Crystal, Case, Functional, Remark, Result
low-density a-InGaZnO4 model with ρ = 5.24 g·cm⁻³, "O atom (of a hydroxyl; neighbours Zn at 2.12 Å (which has 4 O), In at 2.25 Å (5 O), In at 2.40 Å (6 O); H at 0.970 Å; 0.97 Å from the defect) at interstitial H (charge +1; as a hydroxyl; nearest metals In at 2.8 Å, Zn at 2.9 Å, In at 3.0 Å, Zn at 3.0 Å and In at 3.1 Å), 1 eV broadening, energy scale calibrated to ZnO's measured peak", LAK with a full core hole on r2SCAN geometries, such values missed their lab check; a learned potential made the glass; includes a lasting rearrangement of the glass, O K-edge absorption onset at a cross section of 0.25 Mb 532.88 eV; O K-edge absorption centroid position in the 528–548 eV window 539.03 eV; energy position of peak 1 of 3 in the O K-edge X-ray absorption near-edge structure 535.2 eV; O K-edge XAS peak position (peak 2 of 3) 537.6 eV; O K-edge photoabsorption peak location (no. 3 of 3) 544.0 eV
amorphous In-Zn oxide (In:Zn = 1:3), "mean spectrum of 8 random O atoms, defect-free, quenched sample 1, 1 eV broadening, energy scale calibrated to ZnO's measured peak", LAK with a full core hole on r2SCAN geometries, such values missed their lab check; a learned potential made the glass, O K-edge absorption onset at a cross section of 0.25 Mb 531.74 eV; O K-edge absorption centroid position in the 528–548 eV window 538.45 eV; position of the only O K-edge absorption peak 533.8 eV
amorphous In-Ga-Zn oxide (In:Ga:Zn = 5:1:6), "O atom (neighbours Zn at 1.97 Å (which has 5 O), In at 2.04 Å (6 O), In at 2.15 Å (5 O), Zn at 2.41 Å (5 O)), defect-free, quenched sample 4, 1 eV broadening, energy scale calibrated to ZnO's measured peak", r2SCAN with half a core hole, such values missed their lab check; a learned potential made the glass, O K-edge absorption onset at a cross section of 0.25 Mb 531.00 eV; O K-edge absorption centroid position in the 528–548 eV window 538.48 eV; energy position of peak 1 of 4 in the O K-edge X-ray absorption near-edge structure 533.8 eV; O K-edge XAS peak position (peak 2 of 4) 535.0 eV; O K-edge photoabsorption peak location (no. 3 of 4) 541.0 eV; location of the 4th of 4 maxima in the O K-edge absorption cross-section 543.8 eV
a-InGaO (In:Ga = 3:1), "O atom (neighbours In at 2.05 Å (which has 5 O), In at 2.09 Å (6 O), In at 2.25 Å (6 O), In at 2.47 Å (6 O)), defect-free, quenched sample 1, rearranged to a lower form, 1 eV broadening, energy scale calibrated to ZnO's measured peak", r2SCAN with a full core hole, such values missed their lab check; a learned potential made the glass, O K-edge absorption onset at a cross section of 0.25 Mb 531.46 eV; O K-edge absorption centroid position in the 528–548 eV window 538.38 eV; energy position of peak 1 of 3 in the O K-edge X-ray absorption near-edge structure 533.2 eV; O K-edge XAS peak position (peak 2 of 3) 537.4 eV; O K-edge photoabsorption peak location (no. 3 of 3) 539.4 eV
amorphous In-Ga-Zn oxide (In:Ga:Zn = 10:1:1), "O atom (of a hydroxyl; neighbours Zn at 2.08 Å (which has 4 O), In at 2.18 Å (5 O), In at 2.35 Å (6 O); H at 0.985 Å; 0.99 Å from the defect) at interstitial H (charge +1; as a hydroxyl; nearest metals In at 2.5 Å, In at 2.7 Å, Zn at 2.7 Å, In at 2.9 Å and In at 3.1 Å), 1 eV broadening, energy scale calibrated to ZnO's measured peak", r2SCAN with a full core hole, such values missed their lab check; a learned potential made the glass, O K-edge absorption onset at a cross section of 0.25 Mb 533.60 eV; O K-edge absorption centroid position in the 528–548 eV window 539.09 eV; energy position of peak 1 of 2 in the O K-edge X-ray absorption near-edge structure 536.9 eV; O K-edge XAS peak position (peak 2 of 2) 541.2 eV
amorphous In-Ga-Zn oxide (In:Ga:Zn = 2:2:1), "O atom (neighbours Ga at 1.92 Å (which has 5 O), In at 2.05 Å (5 O), In at 2.12 Å (6 O)), defect-free, quenched sample 4, 1 eV broadening, energy scale calibrated to ZnO's measured peak", r2SCAN with a full core hole, such values missed their lab check; a learned potential made the glass, O K-edge absorption onset at a cross section of 0.25 Mb 531.52 eV; O K-edge absorption centroid position in the 528–548 eV window 538.64 eV; energy position of peak 1 of 4 in the O K-edge X-ray absorption near-edge structure 533.9 eV; O K-edge XAS peak position (peak 2 of 4) 539.9 eV; O K-edge photoabsorption peak location (no. 3 of 4) 541.5 eV; location of the 4th of 4 maxima in the O K-edge absorption cross-section 546.0 eV
"In-Ga-Zn oxide (amorphous, 1:3:6 metal atomic ratio)", O atom (of those within 4 Å) whose 1s level changes most at an O vacancy (charge +2), r2SCAN with a full core hole, such values missed their lab check; a learned potential made the glass; some sites aren't minima in HSE06; some sites include a lasting rearrangement of the glass, "mean O K-edge absorption onset over 17 sites (cross-section threshold 0.25 Mb, 1 eV broadening, calibrated to the measured ZnO peak) 531.99 eV; O K-edge onset (σ = 0.25 Mb, 1 eV broadening, calibrated to expt. ZnO peak, min. of 17 sites) 530.95 eV; 17-site maximum of the O K-shell photoabsorption threshold Eth (0.25 Mb crossing, 1 eV smearing, calibrated to the experimental ZnO peak position) 532.54 eV; standard deviation (1σ) of the O K-edge absorption onset over 17 sites 0.45 eV; O K-edge absorption onset averaged over the 3 sites bonded to 2 Ga and 1 Zn (0.25 Mb threshold, 1 eV broadening, calibrated to the measured ZnO peak) 532.23 eV; ⟨E_onset⟩ of the O K edge (mean of 3 sites coordinated to 1 In + 1 Ga + 1 Zn, σ_abs = 0.25 Mb, broadening 1 eV, aligned to exp. ZnO peak) 531.67 eV"
"In-Ga-Zn oxide (amorphous, 3:1:2 metal atomic ratio)", "O atom (neighbours Zn at 1.92 Å (which has 5 O), In at 2.07 Å (5 O), In at 2.10 Å (6 O)), defect-free, quenched sample 1, 1 eV broadening, energy scale calibrated to ZnO's measured peak", LAK with a full core hole on r2SCAN geometries, such values missed their lab check; a learned potential made the glass, O K-edge absorption onset at a cross section of 0.25 Mb 531.29 eV; O K-edge absorption centroid position in the 528–548 eV window 538.58 eV; energy position of peak 1 of 4 in the O K-edge X-ray absorption near-edge structure 532.9 eV; O K-edge XAS peak position (peak 2 of 4) 534.9 eV; O K-edge photoabsorption peak location (no. 3 of 4) 542.5 eV; location of the 4th of 4 maxima in the O K-edge absorption cross-section 545.1 eV
amorphous In2O3, "O atom (neighbours In at 2.12 Å (which has 5 O), In at 2.13 Å (5 O), In at 2.19 Å (6 O), In at 2.26 Å (6 O)), defect-free, quenched sample 4, 1 eV broadening, energy scale calibrated to ZnO's measured peak", r2SCAN with half a core hole, such values missed their lab check; a learned potential made the glass, O K-edge absorption onset at a cross section of 0.25 Mb 531.62 eV; O K-edge absorption centroid position in the 528–548 eV window 538.29 eV; energy position of peak 1 of 3 in the O K-edge X-ray absorption near-edge structure 534.0 eV; O K-edge XAS peak position (peak 2 of 3) 538.4 eV; O K-edge photoabsorption peak location (no. 3 of 3) 545.6 eV
"In-Ga-Zn oxide (amorphous, 1:2:1 metal atomic ratio)", "O atom (neighbours Ga at 1.89 Å (which has 4 O), In at 2.22 Å (5 O), In at 2.23 Å (5 O), In at 2.44 Å (6 O); 1.75 Å from the defect) at an O vacancy (charge +2; the missing O was bonded to 2 In and 1 Ga; nearest metals Ga at 2.0 Å, In at 2.0 Å, In at 2.9 Å, In at 3.4 Å and Ga at 3.5 Å), 1 eV broadening, energy scale calibrated to ZnO's measured peak", LAK with a full core hole on r2SCAN geometries, such values missed their lab check; a learned potential made the glass; includes a lasting rearrangement of the glass, O K-edge absorption onset at a cross section of 0.25 Mb 531.83 eV; O K-edge absorption centroid position in the 528–548 eV window 538.15 eV; energy position of peak 1 of 3 in the O K-edge X-ray absorption near-edge structure 533.1 eV; O K-edge XAS peak position (peak 2 of 3) 536.8 eV; O K-edge photoabsorption peak location (no. 3 of 3) 541.5 eV
Ga2O3 in the amorphous phase, "O atom (neighbours Ga at 1.85 Å (which has 4 O), Ga at 1.85 Å (5 O), Ga at 2.08 Å (6 O)), defect-free, quenched sample 1, 1 eV broadening, energy scale calibrated to ZnO's measured peak", r2SCAN with half a core hole, such values missed their lab check; a learned potential made the glass, O K-edge absorption onset at a cross section of 0.25 Mb 532.80 eV; O K-edge absorption centroid position in the 528–548 eV window 539.17 eV; energy position of peak 1 of 2 in the O K-edge X-ray absorption near-edge structure 535.1 eV; O K-edge XAS peak position (peak 2 of 2) 541.1 eV
amorphous In-Ga-Zn oxide (In:Ga:Zn = 4:1:1), "O atom (neighbours Zn at 2.00 Å (which has 4 O), In at 2.11 Å (5 O), In at 2.36 Å (5 O), In at 2.41 Å (5 O)), defect-free, quenched sample 3, 1 eV broadening, energy scale calibrated to ZnO's measured peak", r2SCAN with half a core hole, such values missed their lab check; a learned potential made the glass, O K-edge absorption onset at a cross section of 0.25 Mb 531.20 eV; O K-edge absorption centroid position in the 528–548 eV window 538.12 eV; energy position of peak 1 of 2 in the O K-edge X-ray absorption near-edge structure 533.4 eV; O K-edge XAS peak position (peak 2 of 2) 537.9 eV
"In-Ga-Zn oxide (amorphous, 1:3:2 metal atomic ratio)", "O atom (of a hydroxyl; neighbours Ga at 1.88 Å (which has 4 O), Zn at 1.97 Å (4 O), Zn at 2.39 Å (5 O); H at 0.981 Å; 0.98 Å from the defect) at interstitial H (charge +1; as a hydroxyl; nearest metals Ga at 2.3 Å, Zn at 2.4 Å, Zn at 2.7 Å, Zn at 2.7 Å and Ga at 3.2 Å), 1 eV broadening, energy scale calibrated to ZnO's measured peak", LAK with a full core hole on r2SCAN geometries, such values missed their lab check; a learned potential made the glass, O K-edge absorption onset at a cross section of 0.25 Mb 534.34 eV; O K-edge absorption centroid position in the 528–548 eV window 539.45 eV; energy position of peak 1 of 2 in the O K-edge X-ray absorption near-edge structure 537.3 eV; O K-edge XAS peak position (peak 2 of 2) 543.8 eV
"In-Ga-Zn oxide (amorphous, 1:1:2 metal atomic ratio)", O atom (of those within 4 Å) whose 1s level changes most at an O vacancy (charge +2), r2SCAN with half a core hole, such values missed their lab check; a learned potential made the glass; some sites aren't minima in HSE06; most sites include a lasting rearrangement of the glass, "mean O K-edge absorption onset over 16 sites (cross-section threshold 0.25 Mb, 1 eV broadening, calibrated to the measured ZnO peak) 531.67 eV; O K-edge onset (σ = 0.25 Mb, 1 eV broadening, calibrated to expt. ZnO peak, min. of 16 sites) 530.66 eV; 16-site maximum of the O K-shell photoabsorption threshold Eth (0.25 Mb crossing, 1 eV smearing, calibrated to the experimental ZnO peak position) 532.64 eV; standard deviation (1σ) of the O K-edge absorption onset over 16 sites 0.55 eV; centre of gravity of the oxygen K-edge absorption spectrum over 528–548 eV, with 1 eV broadening and calibration to the measured peak of ZnO, averaged across 16 sites 538.67 eV; normalized first moment of the O K-edge XAS over 528–548 eV (1 eV broadening, energy axis aligned to the experimental ZnO peak, lowest of 16 sites) 538.18 eV"
"In-Ga-Zn oxide (amorphous, 5:1:3 metal atomic ratio)", "O atom (neighbours Zn at 2.00 Å (which has 4 O), In at 2.17 Å (6 O), In at 2.17 Å (5 O), In at 2.20 Å (5 O); 2.75 Å from the defect) at an O vacancy (charge +2; the missing O was bonded to 3 In and 1 Zn; nearest metals In at 2.3 Å, In at 2.3 Å, Zn at 2.6 Å, In at 2.6 Å and In at 3.7 Å), 1 eV broadening, energy scale calibrated to ZnO's measured peak", r2SCAN with a full core hole, such values missed their lab check; a learned potential made the glass, O K-edge absorption onset at a cross section of 0.25 Mb 531.16 eV; O K-edge absorption centroid position in the 528–548 eV window 538.52 eV; energy position of peak 1 of 4 in the O K-edge X-ray absorption near-edge structure 532.7 eV; O K-edge XAS peak position (peak 2 of 4) 534.8 eV; O K-edge photoabsorption peak location (no. 3 of 4) 537.2 eV; location of the 4th of 4 maxima in the O K-edge absorption cross-section 541.0 eV
amorphous In-Ga oxide (In:Ga = 1:1), "mean spectrum of 8 random O atoms, defect-free, quenched sample 2, 1 eV broadening, energy scale calibrated to ZnO's measured peak", LAK with a full core hole on r2SCAN geometries, such values missed their lab check; a learned potential made the glass, O K-edge absorption onset at a cross section of 0.25 Mb 531.95 eV; O K-edge absorption centroid position in the 528–548 eV window 538.48 eV; energy position of peak 1 of 2 in the O K-edge X-ray absorption near-edge structure 534.7 eV; O K-edge XAS peak position (peak 2 of 2) 538.0 eV